Q: What does GGA-PBEsol give for Rb3AsO4 (space group P63)?
A: The bulk modulus is 10 GPa.

Task: estimate the GGA-PBEsol result for RbCdYBr5Cl (space group P1) (uniaxial strain ∥ [001]: +1%).
Answer: energy relative to the unstrained cell 0.074 meV/atom and uniaxial stress, positive in tension 0.065 GPa

Q: What does SevenNet-l3i5 (machine-learned potential) give for Li3SO4F (space group P-43m)?
A: The volume is 10.3 Å³/atom.

Task: estimate the r²SCAN result for ordered Mg0.5Zn0.5O (space group P-4m2) (biaxial ε_∥ = -3%, (001) plane).
Answer: lattice constant a 3.133 Å, lattice constant c 9.462 Å, density 4.351 g/cm³, mean distance to the nearest neighbour 1.958 Å, shortest distance from Zn to its first shell of neighbours 1.968 Å and longest distance from Zn to its first shell of neighbours 1.973 Å

Q: What does r²SCAN give for LaInF6 (space group R-3)?
A: The static dielectric constant is 6.0.

Q: What does r²SCAN give for NbSO (space group Pm)?
A: The density of states within about 0.4 eV of the Fermi level is 0.426 states/eV per atom.

Task: estimate the HSE result for Cr2InB2 (space group Cmmm).
Answer: density of states within about 0.2 eV of the Fermi level 0.497 states/eV per atom, shear modulus (Hill average) 90.20 GPa, Young's modulus (Hill average) 236.6 GPa, Poisson's ratio (Hill average) 0.312, longitudinal speed of sound in a polycrystal 6.588 km/s and transverse speed of sound in a polycrystal 3.446 km/s

Q: What does r²SCAN give for MgCuAl4 (space group C2/m) (with the lattice vectors of MgAgAl4)?
A: The mean distance to the nearest neighbour is 2.824 Å and the mean distance from the Cu site to its 12 nearest neighbours is 2.887 Å.

Q: What does r2SCAN+D3(BJ) give for Ti3Se5Te (space group P3m1)?
A: The density is 5.417 g/cm³, the mean distance to the nearest neighbour is 2.568 Å, the lattice constant a is 3.565 Å, the lattice constant c is 18.55 Å and the mean distance from the Ti site to its 6 nearest neighbours is 2.582 Å.

Q: What does SG4 give for V2ZnN (space group P63/mmc)?
A: The lowest optical phonon at the zone centre (negative if imaginary) is 89.58 cm⁻¹.

Task: estimate the r²SCAN result for Cs2KCo3Se6 (space group C2/m) (biaxial ε_∥ = +2.4%, (100) plane).
Answer: energy relative to the unstrained cell 6.938 meV/atom and mean in-plane stress, positive in tension 1.916 GPa

Task: estimate the GGA-PBEsol result for Ca2CdO3 (space group Immm).
Answer: calculated smallest direct gap 1.026 eV

Q: What does HISS give for NaRhTe2 (space group R-3m)?
A: The lowest optical phonon at the zone centre (negative if imaginary) is 87.83 cm⁻¹.

Task: estimate the HSE result for Zr3SnO8 (space group Cm).
Answer: calculated band gap 5.54 eV

Task: estimate the PBEsol+DMFT result for YNi (space group Pm-3m).
Answer: calculated band gap 0.00 eV

Q: What does OFR2 give for La2TaNb3Ir4 (space group C222)?
A: The density of states within about 0.4 eV of the Fermi level is 0.640 states/eV per atom and the energy of mixing from LaTa2Ir2 and LaNb2Ir2 in the I4/mmm structure is 0.517 meV/atom.

Task: estimate the PET-OMAD-S (machine-learned potential) result for La2O3 (space group R-3c).
Answer: bulk modulus 69 GPa
When La2O3 (A-type hexagonal, P-3m1) is measured, the bulk modulus is 113 GPa.

Task: estimate the DFT-LDA result for CsCl-type NiAl (+1.5% shear, axes [110] and [001]).
Answer: density of states within about 0.2 eV of the Fermi level 0.399 states/eV per atom, mean Fermi velocity 7.157 10⁵ m/s, energy relative to the unstrained cell 1.130 meV/atom and shear stress 2.124 GPa

Task: estimate the PBEsol+D3(BJ) result for CsSnTlCl6 (space group P312).
Answer: electron effective mass 2.18 m_e

Task: estimate the r2SCAN+rVV10 result for SnPtS2Se2 (space group C2/m).
Answer: formation energy -0.48 eV/atom

Q: What does DFT-LDA give for WHfS4 (space group P-6m2)?
A: The density of states within about 0.2 eV of the Fermi level is 0.212 states/eV per atom.

Q: What does GW (G₀W₀@PBEsol) give for rhombohedral InSe (at 1.5 GPa)?
A: The calculated smallest direct gap is 1.032 eV.
As measured, InSe (rhombohedral, R3m) at ambient pressure has a smallest direct gap of 1.35 eV.

Q: What does r²SCAN give for NaAgSe (space group Cmme) (remark: doubtful: it relaxed to a cell whose proportions differ from the given one's by over 8%)?
A: The hole mass (harmonic mean over directions) is 1.101 m_e, the shear modulus (Hill average) is 5.79 GPa, the Young's modulus (Hill average) is 16.19 GPa, the Poisson's ratio (Hill average) is 0.398 and the longitudinal speed of sound in a polycrystal is 2.826 km/s.

Q: What does PBEsol on HSE06 bands with spin–orbit coupling give for RbMgAgTe2 (space group I-4m2)?
A: The electron mobility at 300 K (mean over directions) is 203.1 cm²/(V s), the electron mobility at 300 K (in the basal plane) is 207.3 cm²/(V s) and the electron mobility at 300 K (along c) is 194.4 cm²/(V s).